First-principles data

Compound, Symmetry, System, Theory, Remark, γ_surf [J/m²]
Al5AuPtSr(100) surface, "Imm2, No. 44", 8.2 Å film, r2SCAN+D3(BJ)-ATM, -, 1.4
Cu3Ni(110) surface, "P4/mmm, No. 123", 5.3 Å film, mBEEF, doubtful: it includes the strain energy of another functional's geometry, 1.7